Within r2SCAN, the Nb3BN (2-1-13) surface [R-3] is found to have a surface energy per unit area of 2.49 J/m².